HfCu2 (space group P6/mmm), (11-20) surface, 8.4 Å film; DFT-HSE06 (remark: doubtful: it includes the strain energy of another functional's geometry); γ_surf: 1.98 J m-2
rhombohedral Ge2Bi2STe4 (space group R3m, rhombohedral), neutral V_Te center (next to 3 Bi), 36-atom cell, from the pure elements; mBEEF (remark: doubtful: it includes the strain energy of another functional's geometry); defect formation enthalpy ΔH_f: 1.16 eV
Sc2GaAlN4 (space group C2/m); EV93 (remark: doubtful); average electron effective mass: 0.46 m_0
tetragonal Ti3TaRu2 (space group P4/mmm, tetragonal), Zr_Ta center, 1 in 4; OFR2 (remark: doubtful: it includes the strain energy of another functional's geometry); energy of substitution: 0.14 eV
L12 TaCo3 (space group Pm-3m, cubic), Mg_Ta center, 1 in 8; r2SCAN+SOC; energy of substitution: 2.31 eV
Ga3Al3AsSb5 (space group Pm), In substituting for Ga (site 1 of 3), 1 in 6; DFT-r2SCAN; calculated width of the largest electronic gap close to E_F: 0.653 eV; calculated E_LUMO − E_HOMO: 0.653 eV
Zr3In (space group P63/mmc), neutral Zr-on-In antisite (site 1 of 2), 32-atom cell, Zr-rich; r2SCAN+D3(BJ)-ATM; defect formation enthalpy ΔH_f: 0.44 eV
monoclinic Ga5Al3P5As3 (space group Pm, monoclinic), O_P center (site 5 of 5), 1 in 10; DFT-r2SCAN; net spin magnetisation per cell: 1 μ_B; maximum spin magnetic moment on a single atom: 0.320 μ_B
hexagonal Lu3NiGa2In3 (space group P-62m, hexagonal); BEEF-vdW; density of states within about 0.4 eV of the Fermi energy: 0.320 states/eV per atom
tetragonal Sc3Si2 (space group P4/mbm, tetragonal), neutral V_Sc center (4-fold site), 30-atom cell, Sc-rich; BEEF-vdW (remark: doubtful: it includes the strain energy of another functional's geometry); defect formation enthalpy ΔH_f: 2.45 eV
orthorhombic Nb4CoRh3 (space group Fmm2, orthorhombic); DFT-r2SCAN; density of states within about 0.4 eV of the Fermi energy: 0.963 states/eV per atom
monoclinic NiRhCo8Pt (space group Cm, monoclinic); HISS (remark: doubtful: the run may have ended in a false, metastable or unconverged electronic or spin state); density of states within about 0.4 eV of the Fermi energy: 0.246 states/eV per atom; spin polarisation near the Fermi level: -16.23 %; maximum spin magnetic moment on a single atom: 2.370 μ_B